Simulation summary

Formula, Space group, Method, Birefringence Δn, Optical refractive index
rhombohedral TlPd2S3, R-3m, "r2SCAN, of the electrons alone, at long wavelengths", 0.516, 3.670
monoclinic Ag(NH3)Br, P2_1/m, "r2SCAN, of the electrons alone", 0.077, 1.884
tetragonal Ca(SCN)2, P4_2/nmc, "r2SCAN, of the electrons alone, at long wavelengths", 0.453, 1.838
NaAuTe, Pnma, "r2SCAN, of the electrons alone, at long wavelengths", 0.604, 2.646
tetragonal HgGaBSe4, I-4, "r2SCAN, of the electrons alone, at long wavelengths", 0.059, 2.803
orthorhombic Cs2NaGaSb2, Ibam, "r2SCAN, of the electrons alone, at long wavelengths", 0.574, 2.699
hexagonal KMoO3F, P-6m2, "HSE06, of the electrons alone, at long wavelengths", 0.034, 1.424
beta-HgO2, -, "r2SCAN, of the electrons alone", 0.611, 2.279
tetragonal LiBO2, I-42m, "r2SCAN, of the electrons alone, at long wavelengths", 0.076, 1.416
monoclinic MgBeBr4, C2/m, "r2SCAN, of the electrons alone", 0.085, 1.789
monoclinic KI2O5F, P2_1, "r2SCAN, of the electrons alone, at long wavelengths", 0.195, 1.772
PON, I212121, "HSE06, of the electrons alone, at long wavelengths", 0.139, 1.711